compound; symmetry; case; method; remark; result
Pd1 S8 Ti4; C2/m; neutral interstitial Pd (Pd_{i}), 26-atom simulation cell; rev-vdW-DF2; -; N(E) within ~0.4 eV of EF 0.406 states/eV per atom
Ag4 Ge3 Sn1 Sr2; C222; -; r2SCAN+rVV10+SOC; -; N(E) within ~0.4 eV of EF 0.395 states/eV per atom
RbAmCO5; P63/mmc; -; rMS-RPBEl; doubtful; "N(E) within ~0.4 eV of EF 0.441 states/eV per atom; spin polarization near EF 100 %"
La4Ge2As; I-42d; -; OFR2; -; N(E) within ~0.4 eV of EF 0.743 states/eV per atom
Ba1 Ga2 Ge2; P-3m1; Cu dopant on a Ge site (CuGe), 16.7% Cu doping; BEEF-vdW; -; N(E) within ~0.4 eV of EF 0.344 states/eV per atom
Hf3TaSe8; P-3m1; neutral Ta-on-Hf antisite (site 1 of 2), 36-atom cell; optB88-vdW; -; N(E) within ~0.4 eV of EF 0.323 states/eV per atom
O2 Ru1; P4_2/mnm; -; HSE06; -; N(E) within ~0.4 eV of EF 0.224 states/eV per atom
Co2Pd2Ni5; C2/m; -; PBEsol; -; "N(E) within ~0.4 eV of EF 1.284 states/eV per atom; spin polarization near EF -68.14 %; Hill-averaged shear modulus GH 97.78 GPa; Young's modulus (Voigt–Reuss–Hill average) 255.6 GPa; max. Γ phonon freq. (computed cell) 270.4 cm^-1; largest single-site spin moment (m_max) 1.872 Bohr magnetons"
Cr1 Ta2; I4/mmm; Sb dopant on a Cr site (SbCr), site fraction 1/9; r2SCAN+rVV10; -; N(E) within ~0.4 eV of EF 0.827 states/eV per atom
β-MoGe2; -; Zn dopant on a Ge site (ZnGe), site fraction 1/18; OFR2; doubtful: the average over energy may be far from the value at the Fermi level itself, and can even change the other way; N(E) within ~0.4 eV of EF 0.316 states/eV per atom
Ga3AlN3P; P3m1; neutral Al-on-Ga antisite (site 2 of 6), 48-atom cell; PBEsol; -; N(E) within ~0.4 eV of EF 0.068 states/eV per atom
Co1 Rh3 Ru3 Ti1; Pmm2; -; PBEsol; -; "N(E) within ~0.4 eV of EF 1.126 states/eV per atom; spin polarization near EF 1.48 %; largest single-site spin moment (m_max) 1.123 Bohr magnetons; enthalpy of mixing ΔH_mix from the Pmm2 end members Rh3Co4Ti and Rh3Ru4Ti 35.61 meV/atom"